Ni3AuSi6 [R-3m], r2SCAN structure by PBEsol + Boltzmann transport with a constant mean free path (remark: the same calculation in r2SCAN missed its lab check; so anisotropic that a polycrystal's value can lie far from the mean) → 295 K Hall concentration (unsigned, from the mean Hall coefficient) 4.47 ×10²² cm⁻³, Hall-effect mobility at 295 K per nm of carrier mean free path 0.810 cm2/V·s
(Li, P)-codoped w-AlN with Li on 8.33% and P on 8.33% of cation sites, stress-free, one quasi-random Al40Li4P4N48 cell by r2SCAN+rVV10 → average Born dynamical charge of N transverse to the c axis -2.51 e, mean Z*33 of N (3 ∥ c) -2.65 e
amorphous InGaO_x (In/Ga = 1/5), Ga atom (bonded to 5 O; 3.51 Å from the defect) at an O vacancy holding one H (charge +1; as H on metal; the missing O was bonded to 1 In and 3 Ga; nearest metals Ga at 2.0 Å, In at 2.3 Å, Ga at 2.4 Å, Ga at 2.9 Å and In at 3.6 Å) by HSE06 on r2SCAN geometries (remark: such values missed their lab check; a learned potential made the glass) → C_Q(⁷¹Ga) 14.4 MHz
α-Al2O3 [R-3c], C on Al's site next to C on Al's site, in its lowest form at each charge by HSE (remark: an unsure charge correction; not checked against measurements) → d(ET − EV)/dp, +4/+3 level -18 meV/GPa, linear pressure coefficient of E_CBM − ε(+4/+3) 69 meV/GPa
non-crystalline Si3N4 with 4.3 surface NH2 and 4.3 surface NH per square nanometer, reaction Hacac → acac* + H* (by O-H scission, opening one of the surface's Si-N bonds; Hacac = acetylacetone (enol)), 1.16 nm² cell, gas at 10 Pa by transition-state theory on rev-vdW-DF2//r2SCAN+rVV10 (remark: this method missed its lab check on sticking probabilities; its edge-sharing tetrahedra may be unusually reactive; one patch of a glass that a learned potential made; the product can fall back, so it assumes a further step that takes 1 s; the slab has a lower form; with estimated vibrations) → log10 of the net turnover frequency in s⁻¹ at 150 °C, neglecting competing reactions -8.7, log10 of the net turnover frequency in s⁻¹ at 250 °C, neglecting competing reactions -9.9, log10 of the net turnover frequency in s⁻¹ at 350 °C, neglecting competing reactions -10.6, log10 of the net turnover frequency in s⁻¹ at 450 °C, neglecting competing reactions -11.2
LuNiAl4 [Cmcm], r2SCAN structure, axes a < c < b by r²SCAN → vF (Fermi-surface average) 6.76 ×10⁵ m/s
(Ca, Si)-codoped w-AlN with Ca on 12.5% and Si on 12.5% of cation sites, stress-free, one quasi-random Al36Ca6Si6N48 cell by r²SCAN → longitudinal wave velocity along the c axis at constant electric displacement 10.23 km s⁻¹
monoclinic ZrO2, F–H complex (F(O)–H(i)), charge +1, spin 1/2, on the O site with 3 Zr at a mean 2.09 Å, about C1 symmetry, nucleus: F with 3 Zr at 2.21 to 2.29 Å, 1 H at 2.31 Å and 1 O at 2.49 Å, part of the defect, 2.23 Å from the atom with the most spin by HSE (remark: this charge is never the stable one) → net unpaired spin inside the atomic Voronoi polyhedron 0.010 electrons